Simulation summary

crystal & space group & functional & result \\
\hline
AmO$_3$H$_3$ & P6$_3$/m & r2SCAN & m$_h$* along c 11 m_e \\
ordered HfGa$_{1.5}$Al$_{0.5}$ & Cmmm & r2SCAN & DOS(E$_F$) (with SOC) 0.30 per eV per atom \\
Ba$_2$B$_{12}$H$_{12}$ & Fm-3 & r2SCAN & reflectance trough wavelength 430 nm; dip reflectivity R$_{dip}$ 3 % \\
Sn$_2$NdLi & Cmcm & r2SCAN & heat of formation -0.64 eV atom⁻¹ \\
Au$_4$AgCu$_2$ & Pbam & r2SCAN & absorption cross section per particle volume (C$_{abs}$/V) for a small sphere immersed in water, 400 to 700 nm 26 μm²/μm³; absorption cross section per particle volume (C$_{abs}$/V) for a small sphere immersed in water, 700 to 1350 nm 2.7 μm²/μm³ \\
Ag2MgMnO4 & P2/m & r2SCAN+U & pressure derivative of the band gap 9.6 meV/GPa; computed ∂E$_g$/∂(ln V) -1.31 eV; computed change in the smallest direct energy gap per unit volumetric strain -2.53 eV; volume scaling exponent of the magnetic moment 0.61; K 136 GPa \\
WVO$_4$ & Pbcn & r2SCAN+U & V magnetic moment 1.55 μB; W magnetic moment 0.52 μB \\
AuPtPdHf & I-4m2 & r2SCAN & magnitude of the Pd quadrupole coupling constant 33.9 MHz; position of the highest-frequency peak in the palladium NQR spectrum 10.2 MHz \\